Computed values

DFT-LDA predicts that Li2MgSi2O6 (R-3) (remark: doubtful: it includes the strain energy of another functional's geometry) has an enthalpy of formation of -2.7 eV per atom.

r2SCAN meta-GGA predicts that the sodium yttrium iron oxide NaYFe6O8 (R-3) has a net magnetic moment μ of 0.0 Bohr magnetons per atom.

PET-MAD-S 1.6 (machine-learned potential) gives intermetallic LaSrBi (Imm2) a volume per atom of 36 Å^3/atom.

optB88-vdW gives the tantalum platinum selenide TaPtSe4 (P2/m) (with the lattice vectors of TaPtS4) a N(E) within ~0.2 eV of E_F of 0.592 states/eV per atom.

DFT-LDA predicts that Sb3AsSe3 (R3m) (-2.4% strain applied along the [1-100] axis) (remark: doubtful) has an electron effective mass of 1.48 m_e.

PW91 gives intermetallic CoPdNi (P3m1) a N(E) within ~0.2 eV of E_F of 1.253 states/eV per atom, an avg. Fermi velocity v_F of 2.942 10⁵ m/s, a near-E_F spin polarization of -72.17 % and a max. atomic spin moment m_s of 1.869 μB.

PET-MAD-S 1.6 (machine-learned potential) predicts that Hf2V2Si3Ge (Pm) has a volume per atom of 15 Å^3/atom.

revPBE gives Al4P3As (Cm) (-2.4% strain applied along the [010] axis) a hole conductivity effective mass (directional harmonic mean) of 0.329 m_e.